{"formula": "RuSi", "sg": "Pm-3m", "case": "constant hydrostatic P = 8 GPa, tension ∥ [111], other σ_ij relaxed, σ and ε referenced to the state under P alone", "xc": "r²SCAN", "remark": "past the first instability in r2SCAN", "transverse strain along [1-10] at 10% tensile strain [%]": -2.9, "transverse strain along [1-10] at 12.5% tensile strain [%]": -3.5, "transverse strain along [1-10] at 15% tensile strain [%]": -4.0, "transverse strain along [1-10] at 17.5% tensile strain [%]": -4.6, "transverse strain along [1-10] at 20% tensile strain [%]": -5.2, "transverse strain along [1-10] at 22.5% tensile strain [%]": -5.8}
{"formula": "CoSi2", "sg": "Fm-3m", "case": "CaF2-type, under uniaxial tensile stress along [211]", "xc": "r²SCAN", "remark": "past the first instability in r2SCAN", "lateral strain ε_lat normal to the plane containing the load axis and [01-1] at 10% longitudinal tensile strain [%]": 0.1, "lateral strain ε_lat normal to the plane containing the load axis and [01-1] at 11.2% longitudinal tensile strain [%]": 0.3, "lateral strain ε_lat normal to the plane containing the load axis and [01-1] at 11.9% longitudinal tensile strain [%]": 0.2, "lateral strain ε_lat normal to the plane containing the load axis and [01-1] at 12.5% longitudinal tensile strain [%]": 0.1, "lateral strain ε_lat normal to the plane containing the load axis and [01-1] at 13.8% longitudinal tensile strain [%]": 0.1, "lateral strain ε_lat normal to the plane containing the load axis and [01-1] at 15% longitudinal tensile strain [%]": 0.0}